Within r2SCAN on r2SCAN+rVV10 geometries, a W atom (in F5W; bonded to 5 F, and to O of the surface) of the adsorbed product of the step O-H* + WF6 → O-WF5* + HF on Ge(100)-(2×1):H,OH with one of each on every dimer and all OH along the same edge of the row (coverage 0.78 per nm²) (remark: the product may have lower forms; less sure, as electrons probably drifted into a level that the hole pulls down) is found to have a Q_Bader of W (final state, incl. core-hole charge) of 3.05 e and a ΔN_Bader of the adsorbate (core-hole state minus ground state, overestimates charge transfer) of 0.86.

A complex of a Sc-for-Hf substitution and a W-for-Hf substitution (Sc_Hf–W_Hf) in ordered Hf0.5Zr0.5O2 in Pc, No. 7 (polar orthorhombic phase, Hf and Zr in alternate (001) planes, charge +1, atom: W with 7 O at 1.81 to 2.21 Å, part of the defect) was studied in r2SCAN, where its ground-state q_Bader(W) equals 3.04 e.

Within r2SCAN, an extra W atom in fluorosilicate glass (SiOF) with 7% F (charge +1, mean over cells) (remark: the glass is a bond-switching model) is found to have a Q_Bader(W) at the initial minimum of the migration path of 1.44 e, a net magnetic moment (spin) before the hop of 3 μ_B, a d_NN(W) in the initial state of migration of 1.87 Å and a strain energy of the amorphous host at the initial state of the hop of 7.05 eV.